Simulation summary

According to r²SCAN on HSE06 geometries, Pt_Ge in rutile GeO2 (charge +1, spin 1/2, about D2h symmetry, nucleus: Ge with 6 O at 1.85 to 1.92 Å, 3.48 Å from the atom with the most spin, mean of 4 alike) (remark: the isotropic part lacks core polarization) has a ⁷³Ge Fermi contact hyperfine interaction of 2.18 MHz and a ⁷³Ge axial hyperfine parameter b (defined by A∥ = a + 2b) of -0.04 MHz.